Computed values

Compound  System  Theory  Remark  Result
freestanding (010)-oriented antipolar Pbca HfO2 thin film with a thickness of 6 cation layers  indexed with a = 10.0 Å, b = 5.2 Å, c = 5.0 Å, slab cell relaxed in plane, per-area values normalized to the as-cut area, no adsorbates  one-shot HSE06 on r²SCAN+rVV10 orbitals and geometries  not checked against measurements; the k-mesh can miss a band edge  electron affinity (from the bulk band edge, mean of both faces) 3.89 eV
polar o-phase (Pca21) ZrO2 (110) film with 8 layers of metal ions and vacuum on both sides  polar direction c, surface excess of 1 O per 37 Å² on each side, as peroxo species  HSE06 on r²SCAN+rVV10 geometries  not checked against measurements; the k-mesh can miss a band edge  electron affinity (from the bulk band edge, mean of both faces) 1.83 eV
M-phase (P21/c) Hf0.5Zr0.5O2 (011) film with 8 layers of metal ions and vacuum on both sides  Hf/Zr/Hf/Zr plane sequence, 3 substitutional NH on O sites per side per 38 Å² cell  one-shot HSE06 on r²SCAN+rVV10 orbitals and geometries  not checked against measurements; sensitive to the arrangement of H; the k-mesh can miss a band edge  electron affinity (from the bulk band edge, face with the higher vacuum level) 0.93 eV; electron affinity (from the bulk band edge, face with the lower vacuum level) 0.90 eV